With DFT-PBEsol, we obtain for the (110) surface of RbNaF2 (P4/mmm) (10.6 Å film) an ionization energy of 5.60 eV. With MACE-MPA-0 (machine-learned potential), we obtain for ordered Al0.25In0.25Ga0.5Sb (Pm, monoclinic) a G_VRH of 23.22 GPa, a Hill Young's modulus EH of 59.93 GPa, a frequency of the highest optical mode at Γ in the computed cell of 280.2 cm^-1, a mixing energy relative to InGaSb2 and AlGaSb2 in the Pmn21 structure of 2.251 meV atom⁻¹, a ν_VRH of 0.290 and a hardness (Vickers, empirical estimate) of 3.507 GPa. With PET-OMAD-S (machine-learned potential), we obtain for a PbSe5Sn4(100) slab (I4/mmm, tetragonal) (6.3 Å slab) an E_surf of 0.58 J/m^2. Calculations on ordered GeS0.5Te0.5 (R3m, rhombohedral) with GLLB-SC yield a calculated energy band gap of 0.67 eV.